Computed values

baddeleyite-type hafnium dioxide, (C_{O} + Si_{Hf}) complex, charge -1, spin 1/2, on the O site with 4 Hf at a mean 2.20 Å, about C1 symmetry, nucleus: Hf with 6 O at 2.03 to 2.26 Å and 1 C at 2.38 Å, 2.38 Å from the atom with the most spin; PBEsol on HSE06 geometries (remark: this charge is never the stable one; the isotropic part lacks core polarization); isotropic component of the ¹⁷⁷Hf hyperfine tensor 73.6 MHz; ¹⁷⁷Hf dipolar HFC A_dip (A∥ = A_iso + 2A_dip) 9.68 MHz
HfZrO4 (space group Pc), N on O's site next to Ta on Hf's site, polar orthorhombic phase, Hf and Zr in alternate (001) planes, charge +1, spin 1/2, on the O site with 2 Hf and 1 Zr at a mean 2.11 Å, about C1 symmetry, nucleus: Hf with 6 O at 2.03 to 2.24 Å and 1 N at 2.25 Å, 2.25 Å from the atom with the most spin; DFT-HSE06 (remark: hardly checked against measurements for such a metal; this charge is never the stable one; the isotropic part lacks core polarization); isotropic component of the ¹⁷⁷Hf hyperfine tensor -15.6 MHz; ¹⁷⁷Hf dipolar HFC A_dip (A∥ = A_iso + 2A_dip) -0.59 MHz